* orthorhombic Co3Pt5 (Cmmm): DFT (r2SCAN) (remark: without LO-TO splitting) highest zone-center phonon frequency 224 cm-1
* tetragonal BaRh2Ge2 (I4/mmm), negative charge carriers (e⁻): r²SCAN + spin-orbit coupling (remark: The undoped crystal's own electrons and holes change the coefficient by 10 μV/K or more up to 10²⁰ per cm³ at 300 K, up to 10²¹ at 600 K and up to 10²¹ at 900 K, and the second set's often at heavier doping and lower temperature too. Those values hang on the overlap, and on giving electrons and holes the same relaxation time. HSE06 gives these bands no gap) Seebeck coefficient at 300 K (doping 1e+18 per cm³) -1 μV/K, Seebeck coefficient at 300 K (doping 1e+19 per cm³) -1 μV/K, Seebeck coefficient at 300 K (doping 1e+20 per cm³) -1 μV/K, Seebeck coefficient at 300 K (doping 1e+21 per cm³) -4 μV/K
* SrO3 (Aea2), holes: HSE06 + spin-orbit coupling highest power factor over relaxation time (300 K) 5.7 ×10¹⁰ W/(m K² s), highest power factor over relaxation time (600 K) 15 ×10¹⁰ W/(m K² s), highest power factor over relaxation time (900 K) 23 ×10¹⁰ W/(m K² s)
* orthorhombic SrCaMgAs2 (Cmc21): HSE06 + spin-orbit coupling undoped Seebeck coefficient (a, 900 K) -730 μV/K, undoped Seebeck coefficient (b, 900 K) -145 μV/K, undoped Seebeck coefficient (c, 900 K) 444 μV/K
* monoclinic NaAsS2 (P21/c): DFT (r2SCAN) highest polar longitudinal frequency 430 cm-1
* Hg3Te2S (Cmc21): r²SCAN+rVV10 nearest neighbours (Hg–S) 2.55 Å, nearest neighbours (Hg–Te) 2.82 Å
* monoclinic SrMg3SnN4 (Cm): DFT (r2SCAN) static dielectric constant 18
* monoclinic HfTeO5 (C2/c): DFT (r2SCAN) mean on site force constant (Hf) 355 N/m, mean on site force constant (Te) 783 N/m, mean on site force constant (O) 260 N/m